{"compound": "Y₃Rh₂B₂N₃", "space_group": "I4/mmm", "method": "DFT (r2SCAN)", "minimum B–N interatomic distance [Å]": 1.49, "minimum Rh–B interatomic distance [Å]": 2.17, "minimum Y–N interatomic distance [Å]": 2.30}
{"compound": "Sr₁₀MgRu₄O₂₀", "space_group": "I4/m", "method": "DFT (r2SCAN)", "elastic stiffness C16 [GPa]": 15.9}